DFT results

Compound & Space group & Case & Method & Remark & Electron affinity χ [eV] \\
\hline
KNaTl2O2 (010) surface & No. 8 & 7.1 Å thick & SOGGA & - & 2.2 \\
Pb3SnS4 (010) surface & No. 11 & 4.1 Å thick & DFT (LDA) & - & 3.6 \\
Rb5H3Cl2 & C2/m & (010) surface, 8.7 Å film & DFT-HSE06 & doubtful: the cells may differ in a second way, such as a distortion that only some of them made, so their differences needn't come from the stated change & 0.7 \\
Zn3Se2Te (010) surface & No. 9 & 6.1 Å thick & DFT (LDA) & - & 3.8 \\